DFT results

Calculations on the (110) surface of TiRhCu (space group I4mm) (6.7 Å film) with HSE03 yield a calculated band gap E_g of 0.0 eV. With r2SCAN meta-GGA, we obtain for Ba2Sc2Au2Te5Se (space group No. 6) a calculated band gap E_g of 0.3 eV.